formula	system	theory	remark	result
α-cristobalite SiO2(101) with 4.9 single silanols per nm²	etch step (*O)SiF3 + MeOH(g) → *OH + SiF3(OCH3)(g) (MeOH breaking the last Si-O back bond; once the site has reacted with 2 HF), 1.63 nm² cell	RPBE//r²SCAN+rVV10	r2SCAN+rVV10 missed its lab check on barriers; a higher saddle may lie on the way; the saddle covers only a later part of the step; the saddle covers only part of the step	backward barrier from the surface-bound products 1.68 eV
one Pd atom on free-standing pristine monolayer 1H-WSe2, at 2% biaxial tension	-	rev-vdW-DF2 on r²SCAN+rVV10 geometries	not checked against measurements	trans-sheet penetration energy barrier measured from the as-landed position 2.75 eV
reaction Al(CH3)3(g) → 1/4 Al4C3(s) + 9/4 CH4(g)	-	optB88-vdW//rev-vdW-DF2	this method missed its lab check, putting depositions too far uphill	ZPE-uncorrected reaction energy (electronic energies only) -1.54 eV; reaction free energy ΔG(T = 200 °C, p_i = 1 bar for each gas) -1.87 eV; reaction free energy ΔG(T = 300 °C, p_i = 1 bar for each gas) -1.94 eV; reaction free energy ΔG(T = 400 °C, p_i = 1 bar for each gas) -2.01 eV
hydroxylated monoclinic HfO2 (-111) facet with 2.3 terminal OH and 2.3 μ-OH groups per nm²	F atom (in F4HMoO; bonded to Mo; one of 2 alike) of the adsorbed product of the step O-MoF5* + H2O → O-MoF4(OH)* + HF (earlier: MoF6 binds at O-H and loses F as HF), adsorbate coverage of 0.76 per nm²	PBEsol ΔSCF on r²SCAN+rVV10 geometries	its lab check passed, but had no case like this; the product may have lower forms	BE(F 1s) relative to E_vac of the surface prior to adsorption (single-line experimental calibration) 690.39 eV
aqueous cleavage of the Si-H bond of Si(SiH3)(NH2)(OH)-H (a cluster model of silicon with nitrogen) by HF	associative pathway, 3 additional explicit waters, etchant concentration 1 mol/L	LC-ωPBE-D3(BJ)/SMD//B3LYP-D4	this method missed its lab check; probably overstates the barrier, as another protonated group would leave first	Gibbs free energy barrier at 25 °C (largest rise from the reactants or any preceding minimum, including off-path minima) 96.3 kJ/mol; log₁₀(k_TST/s⁻¹) per bond (25 °C, [etchant] = 1 M) -4.1
interstitial O in amorphous In-Ga oxide (In:Ga = 1:5)	at a site where it rests at charge 0 as a peroxide ion, with O bonded to Ga at 1.91 Å, Ga at 2.04 Å, and O bonded to Ga at 2.08 Å, Ga at 2.21 Å	HSE06 (relaxed in HSE06)	a learned potential made the glass; not checked against measurements, and a related check on crystals missed; the RPA puts such levels lower in energy; one site in one model; includes a lasting rearrangement of the glass	trap depth E_c − E_t (0/−2) 1.24 eV
Mo substituting for one Ti atom at a depth of 1.3 Å in Al-terminated γ-TiAl(110)	hkl relative to the axes of the 4-atom unit cell	rev-vdW-DF2	-	height of Mo relative to the top atomic plane of the clean surface -1.41 Å; Mo off-centering distance 0.10 Å; nearest-neighbor Mo–Ti distance 2.72 Å; nearest-neighbor Mo–Al distance 2.77 Å; partial charge on Mo from Bader analysis -1.27 e; largest shift in a host atom's position 0.08 Å
a-InGaZnO (In:Ga:Zn = 3:1:1)	O atom (neighbours Ga at 1.94 Å (which has 4 O), In at 2.07 Å (5 O), In at 2.24 Å (5 O), In at 2.39 Å (6 O); 2.27 Å from the defect) at an O vacancy holding one H (charge +1; as H on metal; the missing O was bonded to 2 In and 1 Ga; nearest metals Ga at 1.6 Å, In at 2.2 Å, In at 2.6 Å, In at 3.2 Å and In at 3.6 Å)	r²SCAN	such values missed their lab check; a learned potential made the glass	¹⁷O NMR quadrupolar coupling parameter C_Q 2.44 MHz; EFG tensor asymmetry 0.55
the reactant complex of the gas-phase ligand exchange RhF6 + AlH(CH3)2 → RhHF5 + Al(CH3)2F	quartet	ωB97X-D3(BJ)	-	entropy change from the isolated reactants at 298 K and 1 bar -137.4 J/(mol K); F–Al bond length (additional bond between the reactants) 1.91 Å; Mayer bond order of the additional F–Al bond between the two reactants 0.45; Hirshfeld charge of the first reactant fragment -0.20 e; integrated spin density on the atoms of reactant 1 2.01
the reaction CH3CHCHC(CH3)O* → CH3CCHC(CH3)O* + H* on Al/Sc-terminated Al3Sc(111)	-	harmonic transition-state theory on RPBE//rev-vdW-DF2	-	log10 k_fwd (s⁻¹) at 200 °C 4.5; log10 k_fwd (s⁻¹) at 300 °C 6.0; log10 k_fwd (s⁻¹) at 400 °C 7.1; log₁₀(k_−1/s⁻¹), reverse step, per site with θ = 1 for each reacting adsorbate, T = 300 °C 4.6; log10 of the reaction probability per incident gas molecule at 300 °C -6.4
the gas-phase dissociative ionization e⁻ + In(dmp) → In + dmp⁺ (rearranged) + 2 e⁻	dmp: 3-dimethylaminopropyl	r²SCAN-D4//ωB97X-D3(BJ)	not checked against measurements	E_th (thermochemical, 0 K) 7.44 eV
4H-SiC	silicon-oxygen pair (Si_C–O_i), 4H polytype, charge 0, C1 symmetry, atom: the defect's Si, with 1 O and 3 Si as neighbours	r²SCAN	the structure changed as it relaxed	on-site IFC along the stiffest principal axis (rest of the lattice fixed) 44.5 eV/Å²; on-site IFC (intermediate axis, other atoms fixed) 29.9 eV/Å²; lowest eigenvalue of the single-atom Hessian (all other atoms frozen) 24.5 eV/Å²
wurtzite GaN with Lu on 16.7% of the cation sites	(0001) film at -3% biaxial strain, one quasi-random Ga40Lu8N48 cell, lowest unconstrained path found for polarization reversal in 48 formula units	HSE06 on r²SCAN+rVV10 geometries	not checked against measurements	barrier height for polarization switching 100.3 meV per formula unit
MoHI3* → MoI3* + H* on Mo(110)	-	rev-vdW-DF2	-	Mo-H bond length in the transition state (breaking bond) 2.65 Å; magnitude of the TS imaginary frequency with the slab atoms held fixed 650 cm-1; q_ads(TS), net Bader charge -1.38 e; ZPE(TS) − ZPE(reactant state) -0.05 eV
HfO2 on the In-terminated InP(001) surface	P atom (bonded to 4 In at 2.58 to 2.67 Å; 1.8 Å into the InP from the interface) in a stack	r²SCAN ΔSCF on HSE06 geometries	atoms' shifts narrowly missed their lab check; one small model of the interface	P 2p XPS peak shift toward higher binding energy from the average position inside the InP 0.07 eV
am-InGaZnO4	Zn atom (bonded to 5 O; 3.75 Å from the defect) at interstitial H (charge -1; as a hydroxyl; nearest metals Zn at 2.3 Å, Zn at 2.5 Å, Ga at 2.6 Å, Zn at 2.6 Å and Ga at 2.7 Å)	HSE06 on r²SCAN geometries	such values missed their lab check; a learned potential made the glass; metals trap two of the electrons, and in HSE06 such forms are almost never as stable as charge +1	C_Q(⁶⁷Zn) -15.4 MHz